Simulation summary

compound, symmetry, case, method, remark, result
unmodified copper (100), -, "ordered monolayer of the phosphonic acid C18H39O3P (R-PO(OH)2 → RPO3* + H2, R = octadecyl)", rev-vdW-DF2, "not checked against measurements; a small difference, which magnifies errors", energy change per molecule added on taking the packing density from 3.94 to 4.51 per nm² (negative if energy is released) -0.5 eV; energy change per molecule added on taking the packing density from 4.51 to 5.26 per nm² (negative if energy is released) 2.0 eV
4H-carborundum, P63mc, "nitrogen interstitial neighboring an arsenic atom occupying a silicon lattice site (N_i–As_Si), 4H polytype, charge +1, spin 1/2, on the quasi-cubic site of Si, about C1 symmetry, nucleus: C with 4 Si at 1.86 to 1.89 Å, 2.81 Å from the atom with the most spin", r2SCAN on HSE06 geometries, -, spin-up minus spin-down electron count in the atom's Voronoi cell 0.028 electrons
monoclinic hafnium(IV) oxide, -, "cobalt atom occupying a hafnium lattice site (CoHf), M_tot = 3 μ_B at q = +2, M_tot = 2 μ_B at q = +1, metastable state at q = +2", HSE06 hybrid DFT, the same atoms are lower as another defect; the spin is unsure; the host itself traps this carrier about as well, double donor level (+/2+) above E_v 0.16 eV; double donor level (+/2+) below E_c 5.56 eV
the aqueous cleavage of the Si-O bond of SiF3-OSi(OH)F2 (a cluster model of SiO2) by acid hydrolysis with H3O⁺, -, "3 further explicit waters, etchant at 1 mol/L, a second alternative to the lowest path found, associative path", LC-ωPBE-D3(BJ)/SMD//B3LYP-D4, "this method missed its lab check; probably too high, as the hydronium must stay beside the bond", "overall free-energy barrier ΔG‡ (25 °C, largest climb from the reactants or any earlier minimum) 78.1 kJ/mol"
InGaZnO4 (amorphous), -, "Zn atom (bonded to 4 O; 2.45 Å from the defect) at interstitial H (charge +1; as a hydroxyl; nearest metals Zn at 2.5 Å, Zn at 2.5 Å, In at 2.6 Å, Zn at 2.7 Å and Ga at 3.1 Å)", r2SCAN meta-GGA, "such values missed their lab check; a learned potential made the glass; includes a lasting rearrangement of the glass; the sign means little, as η is near 1", ⁶⁷Zn NMR quadrupolar coupling parameter C_Q 29.7 MHz; asymmetry η_Q of the quadrupole coupling tensor 0.94
"atomic F adsorbed on TiN(111), with a full layer of F in the places of the next N", -, surface coverage 1.08 /nm², rev-vdW-DF2, not checked against measurements; an idealized termination; a bond of the surface opens, "energy of adsorption, negative when adsorption is favorable -3.98 eV; adsorption energy with respect to 1/2 F2(g) -2.80 eV"
"Mo(110)-(2×1)-O (θ = 1/2, 3-fold hollow sites)", -, "N atom (in C2H6N; bonded to 2 C, and to 2 Mo of the surface) of reacted Hf(NMe2)4 (split into C6H18HfN3 (on Mo and O) and C2H6N (on Mo)), at a coverage of 0.89/nm²", PBEsol ΔSCF on r2SCAN+rVV10 geometries, not checked against measurements; other products may be lower, N 1s core-level shift relative to N bonded to 2 C and Hf in gas-phase Hf(NMe2)4 (adsorbate-free surface's work function added) 0.49 eV
the reaction C2H6* → 2 CH3* on Ir(211), -, -, optB88-vdW//rev-vdW-DF2, the same calculation in rev-vdW-DF2 missed its lab check, "activation energy from the adsorbed reactant 1.45 eV; E_a,app (from the gas-phase reactant) 1.06 eV"
electron-impact ion-pair formation from gas-phase CoCl(CO)2 producing CoCl(CO)⁻ and CO⁺, -, -, B2GP-PLYP-D3(BJ)//ωB97X-D3(BJ), not checked against measurements, thermochemical threshold at 0 K 13.71 eV
amorphous Ga-Zn-O with Ga:Zn = 1:1, -, "O atom (bonded to 2 Ga and 1 Zn; 3.32 Å from the defect) at an O vacancy (charge 0; the missing O was bonded to 1 Ga and 3 Zn; nearest metals Zn at 1.5 Å, Ga at 1.7 Å, Zn at 1.8 Å, Zn at 2.5 Å and Ga at 3.3 Å)", HSE06 on r2SCAN geometries, "such values missed their lab check; a learned potential made the glass; the sign means little, as η is near 1", ¹⁷O quadrupolar coupling constant C_Q -4.79 MHz
interstitial-type O defect near the boundary of non-crystalline HfO2 on non-crystalline In3GaZn2O8, -, "5.9 Å from interface 1 in a-HfO2, coordinated by 2 Hf and 1 O in the +2 charge state and by 3 Hf in the -2 charge state", HSE06 hybrid DFT, one site in one model, "net spin moment, q = 0 0.00 Bohr magnetons; shortest bond distance from the O atom, to a neighboring O, charge state 0 1.453 Å; IAO partial charge on O (charge state 0) -0.41 e"
gas-phase reaction SiH3Cl → SiH2 + HCl, -, -, r2SCAN+rVV10//PBE0-D3(BJ), not checked against measurements, molar enthalpy of reaction at 298 K 334.9 kJ/mol
clean Si0.5Ge0.5(001)-2×1, -, "band of the rock of GeH3 bonded to Si (mixed with the motion of the slab's own bonds; 2 modes per cell) at the reacting site after the step GeH4(g) → GeH3* + H* (at the two atoms of one dimer (bare Si and bare Si)), simulation cell of 2.5 nm²", DFT (PBEsol), not checked against measurements; the product may have lower forms, IR intensity per cell with the field normal to the surface 0.6 km/mol
gaseous methylhydrazine (MeNHNH2), -, "N atom (bonded to H, N and C), in the isolated-molecule limit", r2SCAN+rVV10, -, r(N-H) 1.01 Å; bonded N–N distance 1.43 Å; r(N-C) 1.45 Å
amorphous SiOCN with 11% H (modelled as Si40O40N18C10H14), -, "reaction Si-N + NH3 → Si-NH2 + H-N of one molecule with one Si-N bond, at one 1.75 Å bond picked for a low transition state and for a low product, with the attacked Si bonded to 2 O and 2 N, and the leaving N to 3 Si at angles of 125° and 126° to the bond, in the product", r2SCAN+rVV10, the glass is a bond-switching model, net atomic charge on the attacked Si (Bader) 3.19 e; AIM charge on the departing nitrogen atom -2.01 e; Bader charge on the N atom of the molecule -1.69 e; Bader charge on the transferred H atom 0.47 e
T-phase (P42/nmc) ZrO2 (101) film with 3 layers of metal ions and vacuum on both sides, -, "Miller indices based on a 3.6 × 3.6 × 5.2 Å unit cell, relaxed in-plane lattice constants, areas taken before relaxation, unpassivated", LDA on r2SCAN+rVV10 geometries, "not checked against measurements; the film left that phase as it relaxed, and what it became depends on the search", "surface excess energy per unit area relative to the parent crystal, averaged over both sides 1.047 J m-2; ΔE_tot w.r.t. the bulk P21/c phase 549.8 meV per cation; abs(E_vac(top face) − E_vac(bottom face)) 0.00 eV"